| compound | system | theory | remark | result |
|---|---|---|---|---|
| AlI3 adsorbed on α-cristobalite SiO2(101) with 4.9 single silanols per nm² | coverage 0.61 per nm², intact | r2SCAN+rVV10 | - | E_def,surf 0.60 eV; E_def(adsorbate) 0.34 eV; interaction energy of the deformed adsorbate and surface -2.64 eV; nonlocal vdW term of the adsorption energy -0.35 eV; change in zero-point energy upon adsorption 0.02 eV; harmonic wavenumber of the highest-frequency adsorbate mode 397 cm-1 |
| HfI4 on hydroxylated monoclinic HfO2(-111) with 2.3 terminal and 2.3 bridging OH per nm² | coverage 0.76 per nm², intact | r2SCAN+rVV10 | at best metastable, as a reacted form is lower in r2SCAN+rVV10; a bond of the surface opens | E_def,surf 2.40 eV; E_def(adsorbate) 2.28 eV; interaction energy of the deformed adsorbate and surface -7.60 eV; nonlocal vdW term of the adsorption energy -0.86 eV; change in zero-point energy upon adsorption 0.02 eV; harmonic wavenumber of the highest-frequency adsorbate mode 190 cm-1 |
| 1,2,4-triazole adsorbed on TiN(111), with a full layer of O in the places of the next N, and H on one O in three | coverage 1.08 per nm², intact | r2SCAN+rVV10 | an idealized termination | E_def,surf 0.14 eV; E_def(adsorbate) 0.05 eV; interaction energy of the deformed adsorbate and surface -1.12 eV; nonlocal vdW term of the adsorption energy -0.22 eV |
| CH3I on hydroxylated α-Al2O3(0001) with 15.3 bridging OH per nm² | coverage 0.73 per nm², intact | r2SCAN+rVV10 | - | E_def,surf 0.02 eV; E_def(adsorbate) 0.01 eV; interaction energy of the deformed adsorbate and surface -0.48 eV; nonlocal vdW term of the adsorption energy -0.19 eV; change in zero-point energy upon adsorption 0.01 eV; harmonic wavenumber of the highest-frequency adsorbate mode 3187 cm-1 |
| O3 adsorbed on hydroxylated β-Ga2O3(010), with 5.8 terminal OH and 5.8 bridging OH per nm² | coverage 0.73 per nm², intact | r2SCAN+rVV10 | - | E_def,surf 0.11 eV; E_def(adsorbate) 0.03 eV; interaction energy of the deformed adsorbate and surface -0.71 eV; nonlocal vdW term of the adsorption energy -0.23 eV; change in zero-point energy upon adsorption 0.04 eV; harmonic wavenumber of the highest-frequency adsorbate mode 1227 cm-1 |
| HF on an otherwise clean Ru(0001) surface | coverage 0.99 per nm², intact | r2SCAN+rVV10 | - | E_def,surf 0.01 eV; E_def(adsorbate) 0.01 eV; interaction energy of the deformed adsorbate and surface -0.34 eV; nonlocal vdW term of the adsorption energy -0.11 eV; change in zero-point energy upon adsorption 0.03 eV; harmonic wavenumber of the highest-frequency adsorbate mode 3669 cm-1 |
| atomic Cl adsorbed on GaAs(100)-(2×2), ending in As-S pairs | coverage 0.78 per nm² | r2SCAN+rVV10 | - | E_def,surf 0.71 eV; interaction energy of the deformed adsorbate and surface -2.94 eV; nonlocal vdW term of the adsorption energy -0.13 eV; change in zero-point energy upon adsorption 0.03 eV; harmonic wavenumber of the highest-frequency adsorbate mode 325 cm-1 |
| AsH3 on H-terminated Si(111), all top-layer Si dangling bonds capped by H | coverage 0.87 per nm², intact | r2SCAN+rVV10 | - | E_def,surf 0.00 eV; E_def(adsorbate) 0.00 eV; interaction energy of the deformed adsorbate and surface -0.13 eV; nonlocal vdW term of the adsorption energy -0.10 eV; change in zero-point energy upon adsorption 0.02 eV; harmonic wavenumber of the highest-frequency adsorbate mode 2198 cm-1 |
| CHF3 on unpassivated NiAl(110) | coverage 1.08 per nm², intact | r2SCAN+rVV10 | - | E_def,surf 0.00 eV; E_def(adsorbate) 0.00 eV; interaction energy of the deformed adsorbate and surface -0.21 eV; nonlocal vdW term of the adsorption energy -0.13 eV; change in zero-point energy upon adsorption 0.01 eV; harmonic wavenumber of the highest-frequency adsorbate mode 3075 cm-1 |
| acetylacetone (enol) adsorbed on hydroxylated wurtzite ZnO(10-10), with 3.0 terminal OH, 3.0 bridging OH and 3.0 H2O per nm² | coverage 0.75 per nm², intact | r2SCAN+rVV10 | at best metastable, as a reacted form is lower in r2SCAN+rVV10 | E_def,surf 0.07 eV; E_def(adsorbate) 0.02 eV; interaction energy of the deformed adsorbate and surface -0.82 eV; nonlocal vdW term of the adsorption energy -0.37 eV |
| CO on unpassivated hexagonal La2O3(0001) | coverage 0.83 per nm², intact | r2SCAN+rVV10 | - | E_def,surf 0.01 eV; E_def(adsorbate) 0.00 eV; interaction energy of the deformed adsorbate and surface -0.32 eV; nonlocal vdW term of the adsorption energy -0.10 eV; change in zero-point energy upon adsorption 0.03 eV; harmonic wavenumber of the highest-frequency adsorbate mode 2186 cm-1 |
| HF on the fluorinated (111) surface of bixbyite In2O3 carrying 3.4 bridging F atoms per nm² | coverage 0.56 per nm², intact | r2SCAN+rVV10 | partly dissociated, with a bond stretched by over 18%; at best metastable, as a reacted form is lower in r2SCAN+rVV10; a bond of the surface opens | E_def,surf 0.95 eV; E_def(adsorbate) 1.11 eV; interaction energy of the deformed adsorbate and surface -3.22 eV; nonlocal vdW term of the adsorption energy -0.09 eV; change in zero-point energy upon adsorption 0.05 eV; harmonic wavenumber of the highest-frequency adsorbate mode 1620 cm-1 |